{"compound": "Pt₂ZrHfLa₂(001) surface", "space_group": "Ibam", "system": "film thickness 7.0 Å", "method": "HISS", "workfunction [eV]": 3.09}
{"compound": "SrBa₂Ge₆", "space_group": "Immm", "method": "DFT (PBEsol)", "remark": "without LO-TO splitting", "highest phonon wavenumber at q = 0 (without LO–TO splitting) [cm⁻¹]": 263}
{"compound": "AlCdCuS₃(010) surface", "space_group": "Cm", "system": "film thickness 7.6 Å", "method": "HISS", "remark": "doubtful: it includes the strain energy of another functional's geometry", "specific surface energy [J/m2]": 0.49}
{"compound": "Co2AgCu", "space_group": "Cm", "system": "neutral Co-on-Cu antisite, 36-atom cell, from the pure elements", "method": "SevenNet-0 (machine-learned potential)", "energy of formation [eV]": 0.35}
{"compound": "YHSe₂", "space_group": "P2₁/m", "method": "HSE06+D3", "calculated minimum direct energy gap [eV]": 2.911}
{"compound": "Al2PAs", "space_group": "Pmn21", "system": "(100) surface, 9.8 Å film", "method": "HSE06 hybrid DFT", "EA [eV]": 3.65}
{"compound": "AgAuSc(110) surface", "space_group": "P4/mmm", "system": "film thickness 9.9 Å", "method": "DFT (PBEsol)", "workfunction [eV]": 4.17}
{"compound": "CsRbK2Cl4", "space_group": "P2/m", "system": "neutral Cl interstitial, 32-atom cell, from the pure elements", "method": "HSE06 hybrid DFT", "remark": "doubtful: it includes the strain energy of another functional's geometry", "energy of formation [eV]": 1.28}
{"compound": "Ti₅C₄O(001) surface", "space_group": "Immm", "system": "film thickness 7.6 Å", "method": "HSE06 hybrid DFT", "workfunction [eV]": 3.50}
{"compound": "TiYLaO₅", "space_group": "P1", "system": "neutral titanium monovacancy (V_Ti), supercell of 32 atoms", "method": "r2SCAN+rVV10", "net μ_spin per cell [μB]": 4, "max. atomic spin moment ms [μB]": 1.178}
{"compound": "TeAsCl", "space_group": "P63mc", "system": "sheet, 5 layers", "method": "r2SCAN+D3(BJ)", "energy of cleavage [J/m2]": 0.72}
{"compound": "Ru₂Ag₃LiO₆(010) surface", "space_group": "C2/m", "system": "film thickness 8.9 Å", "method": "BEEF-vdW", "workfunction [eV]": 5.16}
{"compound": "VCu₃S₄", "space_group": "I-42m", "system": "titanium on the vanadium site (Ti_V), substitution level 1/4", "method": "SevenNet-l3i5+D3(BJ) (machine-learned potential)", "substitutional energy [eV]": -1.33}
{"compound": "Ta₄BP", "space_group": "I422", "method": "revTPSS", "average DOS within approximately ±0.4 eV of the Fermi level [states/eV per atom]": 0.468}
{"compound": "Ta2VO6", "space_group": "P42/mnm", "system": "Mn substituting for V, 1 in 4", "method": "HSE06 hybrid DFT", "remark": "not the ground state; doubtful: it includes the strain energy of another functional's geometry", "substitutional energy [eV]": 1.23}
{"compound": "TaZrHfS₆", "space_group": "P3m1", "system": "bismuth on the tantalum site (Bi_Ta), substitution level 1/4", "method": "r2SCAN meta-GGA", "average DOS within approximately ±0.4 eV of the Fermi level [states/eV per atom]": 0.194}
{"compound": "4Hb-tantalum disulfide", "space_group": "P6₃/mmc", "method": "r2SCAN meta-GGA", "average DOS within approximately ±0.4 eV of the Fermi level [states/eV per atom]": 0.511}
{"compound": "Cd₅S₃Se₂(010) surface", "space_group": "Imm2", "system": "film thickness 10.5 Å", "method": "HSE06 hybrid DFT", "ionisation energy [eV]": 6.38}
{"compound": "NiSr₂Ge", "space_group": "R3m", "system": "aluminum on the germanium site (Al_Ge), substitution level 1/7", "method": "DFT (PBEsol)", "substitutional energy [eV]": 1.04}
{"compound": "Hf₂AsP", "space_group": "R3m", "method": "PET-OMAD-S (machine-learned potential)", "lowest zone-centre optic mode frequency (negative when imaginary) [cm⁻¹]": 122.2}
{"compound": "Au2Ag8Zn", "space_group": "C2/m", "method": "DFT-LDA", "remark": "doubtful: it includes the strain energy of another functional's geometry", "formation energy [eV/atom]": -0.02}
{"compound": "AlGa₅P₄Sb₂", "space_group": "Pmm2", "system": "selenium on the antimony site (Se_Sb), substitution level 1/8", "method": "HSE06 hybrid DFT", "calculated maximum gap around the Fermi energy [eV]": 0.966, "calculated energy gap between occupied and unoccupied states [eV]": 0.000}
{"compound": "Rh₂As₂TeSe", "space_group": "P2₁", "method": "BEEF-vdW", "formation energy [eV/atom]": -0.46}
{"compound": "Nb5WCN5", "space_group": "Cm", "system": "neutral N vacancy (site 4 of 5), 36-atom cell, from the pure elements", "method": "DFT (PBEsol)", "energy of formation [eV]": 2.88}